| Formula | Space group | Method | Remark | net spin moment [Bohr magnetons per atom] |
|---|---|---|---|---|
| spinel cadmium dichromium tetraoxide | - | r²SCAN | - | 0.00 |
| MgCs₂I₂Cl₂ | I4/mmm | r²SCAN | - | 0.00 |
| La₃Tm₂Ru₂ intermetallic | C2/c | r²SCAN | 4f moments left out | 0.00 |
| MgNbWO₆ (magnesium niobium tungsten oxide) | P2₁2₁2 | r2SCAN+U | the magnetic order is undecided | 0.11 |
| Nb₃Fe₃Si₂ (niobium iron silicide) | R3̄m | r²SCAN | - | 0.83 |
| BaIrGe₃ (barium iridium germanide) | Cmcm | r²SCAN | - | 0.00 |
| L12 SnPt₃ | Pm3̄m | r²SCAN | - | 0.00 |
| BiOSe | I4/mmm | r2SCAN+D4 | - | 0.00 |
| Ga₇RhTi₈O₂₈ (gallium rhodium titanium oxide) | P1 | HSE06 | - | 0.00 |
| Os2IrP6 | Pnnm | r²SCAN | - | 0.00 |
| Co10GeB3 | Fm-3m | r²SCAN | - | 0.84 |
| FeAlSi (iron aluminum silicide) | Fdd2 | r²SCAN | - | 0.33 |